Computed values

Crystal, Case, Theory, Remark, Result
gaseous AsMe2Ph, name: dimethyl(phenyl)arsine, binary-encounter-Bethe (BEB) theory on G0W0 levels//ωB97X-D3(BJ), this method missed its lab check, maximum total electron ionization cross section σ_max 25.0 Å²
gaseous AsMe2(NCO), name: (isocyanato)dimethylarsine, binary-encounter-Bethe (BEB) theory on Hartree-Fock orbitals with an ωB97M-V threshold, this method missed its lab check, maximum total electron ionization cross section σ_max 13.2 Å²
gaseous BMe(OMe), name: methoxo(methyl)boron, binary-encounter-Bethe (BEB) theory on G0W0 levels//ωB97X-D3(BJ), this method missed its lab check, maximum total electron ionization cross section σ_max 9.92 Å²
gaseous SiBr2, name: dibromosilylene, binary-encounter-Bethe (BEB) theory on Hartree-Fock orbitals with an ωB97M-V threshold, this method missed its lab check, maximum total electron ionization cross section σ_max 11.2 Å²
gaseous InCp3, name: tris(cyclopentadienyl)indium, binary-encounter-Bethe (BEB) theory on Hartree-Fock orbitals with an ωB97M-V threshold, this method missed its lab check, maximum total electron ionization cross section σ_max 36.7 Å²
gaseous SeMe(NHMe), name: methyl(methylamido)selenium, binary-encounter-Bethe (BEB) theory on Hartree-Fock orbitals with an ωB97M-V threshold, this method missed its lab check, maximum total electron ionization cross section σ_max 12.3 Å²
gaseous SiI, name: iodosilylidyne radical, binary-encounter-Bethe (BEB) theory on Hartree-Fock orbitals with an ωB97M-V threshold, this method missed its lab check, maximum total electron ionization cross section σ_max 9.65 Å²
gaseous Ge(allyl)2, name: bis(allyl)germanium, binary-encounter-Bethe (BEB) theory on Hartree-Fock orbitals with an ωB97M-V threshold, this method missed its lab check, maximum total electron ionization cross section σ_max 18.7 Å²
gaseous CH2=CHCN, name: acrylonitrile, binary-encounter-Bethe (BEB) theory on G0W0 levels//ωB97X-D3(BJ), this method missed its lab check, maximum total electron ionization cross section σ_max 7.95 Å²
gaseous Ru(dmpd)2, "name: bis(2,4-dimethylpentadienyl)ruthenium", binary-encounter-Bethe (BEB) theory on G0W0 levels//ωB97X-D3(BJ), not checked against measurements, maximum total electron ionization cross section σ_max 46.6 Å²; electron ionization (EI) cross-section peak energy 70 eV
gaseous SbH2(NEtMe), name: (ethylmethylamido)dihydridoantimony, binary-encounter-Bethe (BEB) theory on Hartree-Fock orbitals with an ωB97M-V threshold, this method missed its lab check, maximum total electron ionization cross section σ_max 15.8 Å²
gaseous GaMe(hfac), name: (hexafluoroacetylacetonato)(methyl)gallium, binary-encounter-Bethe (BEB) theory on G0W0 levels//ωB97X-D3(BJ), this method missed its lab check, maximum total electron ionization cross section σ_max 24.2 Å²
gaseous Cr(CO)3, name: tricarbonylchromium, binary-encounter-Bethe (BEB) theory on G0W0 levels//ωB97X-D3(BJ), not checked against measurements; a ground state's spin is unsure, maximum total electron ionization cross section σ_max 14.0 Å²; electron ionization (EI) cross-section peak energy 90 eV
gaseous BiH2, name: bismuth dihydride, binary-encounter-Bethe (BEB) theory on Hartree-Fock orbitals with an ωB97M-V threshold, this method missed its lab check, maximum total electron ionization cross section σ_max 6.25 Å²
gaseous Hf(NH2)4, name: tetraamidohafnium, binary-encounter-Bethe (BEB) theory on G0W0 levels//ωB97X-D3(BJ), not checked against measurements, maximum total electron ionization cross section σ_max 16.9 Å²; electron ionization (EI) cross-section peak energy 74 eV
gaseous SnH3(SMe), name: trihydrido(methanethiolato)tin, binary-encounter-Bethe (BEB) theory on Hartree-Fock orbitals with an ωB97M-V threshold, this method missed its lab check, maximum total electron ionization cross section σ_max 11.9 Å²
gaseous Ru(O)H, name: hydridooxoruthenium, binary-encounter-Bethe (BEB) theory on G0W0 levels//ωB97X-D3(BJ), not checked against measurements, maximum total electron ionization cross section σ_max 8.24 Å²; electron ionization (EI) cross-section peak energy 80 eV
gaseous Sn(CF3), name: (trifluoromethyl)tin, binary-encounter-Bethe (BEB) theory on Hartree-Fock orbitals with an ωB97M-V threshold, this method missed its lab check, maximum total electron ionization cross section σ_max 8.02 Å²
gaseous GeCl2(NMe2), name: dichloro(dimethylamido)germanium, binary-encounter-Bethe (BEB) theory on G0W0 levels//ωB97X-D3(BJ), this method missed its lab check, maximum total electron ionization cross section σ_max 18.7 Å²
gaseous Ru(C6H6)(cod), "name: (benzene)(1,5-cyclooctadiene)ruthenium", binary-encounter-Bethe (BEB) theory on G0W0 levels//ωB97X-D3(BJ), not checked against measurements, maximum total electron ionization cross section σ_max 46.1 Å²; electron ionization (EI) cross-section peak energy 69 eV
gaseous Si(NMe2)3, name: tris(dimethylamido)silicon, binary-encounter-Bethe (BEB) theory on G0W0 levels//ωB97X-D3(BJ), this method missed its lab check, maximum total electron ionization cross section σ_max 29.9 Å²
gaseous Zn(NiPr2), name: (diisopropylamido)zinc, binary-encounter-Bethe (BEB) theory on Hartree-Fock orbitals with an ωB97M-V threshold, this method missed its lab check, maximum total electron ionization cross section σ_max 21.3 Å²
gaseous GaH3, name: gallium trihydride, binary-encounter-Bethe (BEB) theory on Hartree-Fock orbitals with an ωB97M-V threshold, this method missed its lab check, maximum total electron ionization cross section σ_max 4.51 Å²
gaseous Ir(CO)3, name: tricarbonyliridium, binary-encounter-Bethe (BEB) theory on G0W0 levels//ωB97X-D3(BJ), not checked against measurements, maximum total electron ionization cross section σ_max 15.7 Å²; electron ionization (EI) cross-section peak energy 83 eV
gaseous Rh(NH2)(OAc)2, name: bis(acetato)(amido)rhodium, binary-encounter-Bethe (BEB) theory on G0W0 levels//ωB97X-D3(BJ), not checked against measurements, maximum total electron ionization cross section σ_max 25.3 Å²; electron ionization (EI) cross-section peak energy 84 eV
gaseous [InI3]2, name: indium triiodide dimer, binary-encounter-Bethe (BEB) theory on Hartree-Fock orbitals with an ωB97M-V threshold, this method missed its lab check, maximum total electron ionization cross section σ_max 35.7 Å²
gaseous SeMe(OtBu), name: (tert-butoxo)(methyl)selenium, binary-encounter-Bethe (BEB) theory on G0W0 levels//ωB97X-D3(BJ), this method missed its lab check, maximum total electron ionization cross section σ_max 21.1 Å²
gaseous Cu(OAc)2, name: bis(acetato)copper, binary-encounter-Bethe (BEB) theory on G0W0 levels//ωB97X-D3(BJ), not checked against measurements, maximum total electron ionization cross section σ_max 18.2 Å²; electron ionization (EI) cross-section peak energy 97 eV
gaseous Te(NH2)(OtBu), name: amido(tert-butoxo)tellurium, binary-encounter-Bethe (BEB) theory on G0W0 levels//ωB97X-D3(BJ), this method missed its lab check, maximum total electron ionization cross section σ_max 21.6 Å²
gaseous CBrI2, name: bromodiiodomethyl radical, binary-encounter-Bethe (BEB) theory on G0W0 levels//ωB97X-D3(BJ), this method missed its lab check, maximum total electron ionization cross section σ_max 17.3 Å²
gaseous Al(SiH3)2, name: bis(silyl)aluminium, binary-encounter-Bethe (BEB) theory on G0W0 levels//ωB97X-D3(BJ), this method missed its lab check, maximum total electron ionization cross section σ_max 14.0 Å²
gaseous [GaI3]2, name: gallium triiodide dimer, binary-encounter-Bethe (BEB) theory on Hartree-Fock orbitals with an ωB97M-V threshold, this method missed its lab check, maximum total electron ionization cross section σ_max 34.2 Å²